crystal  case  theory  remark  Bader charge of the W atom in charge state 0 [e]
tetragonal BTO  W_i  r2SCAN meta-GGA  the perfect host is probably unstable at 0 K; the guest may have taken a host atom's site; this charge state isn't settled  2.25